First-principles data

We ran r2SCAN+rVV10 on a neutral N atom on Si's site in Si(111):H (1.15 nm² cell) (remark: this method missed its lab check; includes a rearrangement of the surface) and found that its segregation energy from the eighth atomic layer to the top atomic layer (negative if favourable) is -0.77 eV, its segregation energy to the second atomic layer, referenced to the eighth layer (negative if favorable) is -0.67 eV, its energy change on moving the substituent from the eighth atomic layer to the third (negative if favourable) is -0.21 eV and its segregation energy E(L4) − E(L8) is -0.15 eV.
We ran r2SCAN+rVV10 on a neutral C atom on As's site in clean GaAs(001)-c(4×4)β, strained by −3.0% in its plane (1.20 nm² cell) (remark: this method missed its lab check) and found that its segregation energy from the eighth atomic layer to the top atomic layer (negative if favourable) is 0.63 eV, its segregation energy from the eighth atomic layer to the second atomic layer (a fourfold site next to two anions) (negative if favourable) is 0.22 eV, its segregation energy from the eighth atomic layer to the second atomic layer (a threefold site next to one anion) (negative if favourable) is 0.35 eV, its segregation energy E(L4) − E(L8) is -0.41 eV and its layer-8-to-layer-6 segregation energy, negative if favored is 0.03 eV.